DFT results

CrGa₂Se₄ (chromium gallium selenide) (P3̄m1) | TM | magnetic moment 0.54 μB/atom
Sc₂Co₃Ga intermetallic (R3̄m) | PET-OMat-S (machine-learned potential) | volume per atom 14.2 Å³ per atom
MgAgBi (P4/nmm) | HSE06 hybrid DFT | K0 52 GPa
Hg₂ZnCdSTe₃ (Amm2) | OFR2 (remark: doubtful: the gap is so narrow that the bands may be crossed or inverted) | calculated bandgap 0.06 eV
Y₂ScRh₃Ni₆ intermetallic (C2/m) | GAM | DOS near EF (about ±0.4 eV) 1.115 states/eV per atom | electron spin polarization in an energy window around EF -48.37 % | maximum spin magnetic moment on a single atom 0.522 μ_B | mixing enthalpy with respect to P4/mmm ScRhNi₂ and P4/mmm YRhNi₂ 7.313 meV per atom
Ba2BiNbO6 (C2/m) | DFT (PBEsol) | static k value 120.4
RhNiSi₄ (rhodium nickel silicide) (R3̄m) | HSE06 hybrid DFT | ΔEf -0.50 eV/atom
disodium hexafluorotitanate (P6̄2m) | r2SCAN meta-GGA | D_calc 3.705 g/cm³ | average nearest-neighbor distance ⟨dNN⟩ 2.074 Å | a-axis length 5.722 Å | lattice parameter c 3.284 Å | average distance from the Ti site to its 9 nearest neighbors 2.069 Å [measured: Na2TiF6 (hexagonal, P-3m1): density = 2.78 g/cm³]
ZrRuNiZn intermetallic (F4̄3m) | DFT (PBEsol) | elastic constant C44 78.25 GPa | free-carrier plasma energy averaged over all directions 2.657 eV | product of resistivity and electron mean free path, averaged over directions 29.72 10⁻¹⁶ Ω m² | Poisson's ratio (Voigt–Reuss–Hill average) 0.360 | longitudinal wave velocity of the polycrystalline aggregate 5.281 km s⁻¹ | polycrystalline transverse sound velocity 2.470 km s⁻¹
NbMo intermetallic (C2/m) | DFT (PBEsol) (remark: without LO-TO splitting) | top zone-centre optical mode 255 cm⁻¹
Au6As3Te2Se (Cm) | DFT (PBEsol) (remark: doubtful) | D_calc 11.50 g/cm³ | a-axis length 7.154 Å | cell parameter along the b axis 11.47 Å | angle between the a and c axes of the conventional cell 111.7 deg
rhombohedral potassium metaniobate, +2% equibiaxial strain in (112̄0) | MGGAC | calculated direct band gap 3.863 eV
Sc₃Pb₂ intermetallic (R3̄m) | r²SCAN-L | calculated bandgap 0.00 eV
Sn₂ZrS₃Se₃ (P3m1), +1% equibiaxial strain in (0001) | rVV10 | volume per atom 25.5 Å³ per atom
TiBaAs₂O₈ (P3̄) | rMS-RPBEl | calculated direct band gap 3.279 eV
Au₄Se₄IBr₃ (P1) | MS2 (remark: doubtful: it includes the strain energy of another functional's geometry) | ΔEf -0.08 eV/atom
VSTe (P3m1) | PBEsol+SOC | DOS near EF (about ±0.2 eV) 0.885 states/eV per atom | maximum spin magnetic moment on a single atom 1.125 μ_B | magnitude of the largest atomic orbital magnetic moment 0.013 μ_B
BaAl2TiO6 (R-3) | DFT (PBEsol) | volume per atom 13.3 Å³ per atom
In₄GaAl₃P₈ (indium gallium aluminum phosphide) (P4̄m2) | TASK | harmonic mean of the directional hole effective masses 0.301 m_e
Fr₂NaGaF₆ (francium sodium gallium fluoride) (Fm3̄m), in the unit cell of Fr₂NaInF₆ | mTASK | calculated bandgap 9.37 eV
GaIn₅As₂P₂Sb₂ (C2) | DFT-LDA | volume per atom 27.6 Å³ per atom
TiPtNiZn intermetallic (I4̄m2), uniaxial [100] strain of -0.75% | r2SCAN meta-GGA (remark: doubtful: the average over energy may be far from the value at the Fermi level itself, and can even change the other way) | DOS near EF (about ±0.2 eV) 0.442 states/eV per atom
TiSiC2 (P3m1) | DFT (PBEsol) | volume per atom 11.5 Å³ per atom
L12 TiIr3 (Pm-3m), +2% biaxial strain in the (111) plane, other dimensions held | WC | DOS near EF (about ±0.2 eV) 0.739 states/eV per atom | avg. Fermi velocity vF 4.539 10⁵ m/s